Computed values

When La6Cs2Ge5Se7 [No. 1] is calculated with r²SCAN, the K0 is 33 GPa.
We ran HSE06 on SnAl3MgN5 [No. 4] and found that its calculated direct gap Eg^dir is 3.81 eV.
We ran r²SCAN on Sc35KAs28Te14 [No. 147] and found that its K0 is 23 GPa.
When Sc2Te3 [C2/m] is calculated with r²SCAN, the E_f is -1.4 eV atom⁻¹.
We ran r²SCAN+rVV10 on TaHS2 [No. 194] and found that its D_calc is 6.70 g/cm^3, its energy relative to competing phases is -103 meV per atom and its cohesion energy is 5.22 eV atom⁻¹.
When NaSiSe2 [No. 10] is calculated with r²SCAN+rVV10, the E_f is -0.7 eV atom⁻¹.
We ran r²SCAN+rVV10 on InLa4KTe4 [No. 10] and found that its K0 is 40 GPa.
We ran r²SCAN on BeSiN2 [No. 29] and found that its K0 is 228 GPa.
When Co4ThB [No. 191] (double counting: fixed, kelvin: 600) is calculated with r²SCAN+DMFT at 600 K with a fixed double counting, the percentage of magnetic-ion-derived states at the poorer edge of the DMFT gap Eg, reported as 0 if Eg is zero or set by a wide band is 0.00 %.
We ran r²SCAN on a neutral O vacancy in Tl2TiO5 [Pnma] and found that its net moment change per monovacancy (ΔM_vac) is 0.00 μ_B.
When MnMg7O8 [No. 225] (ion: Mg, by: vacancy, directions: 1) is calculated with a learned potential (on structures that it relaxed and DFT didn't), the diffusion barrier of magnesium vacancies along the easiest route, computed with a machine-learning force field (MLFF) is 1.87 eV.
We ran r²SCAN+U on VF2 [I4/m] and found that its calculated band gap Eg is 2.6 eV.